First-principles data

[SevenNet-0 (machine-learned potential)] Bi2SeO6 (110) surface (Ccce, no. 68), film thickness 10.7 Å: surface energy σ = 0.2 J m-2
[HISS+SOC] LuLiSTe (11-20) surface (P3m1, no. 156), film thickness 10.2 Å (remark: doubtful: it includes the strain energy of another functional's geometry): surface energy σ = 0.6 J m-2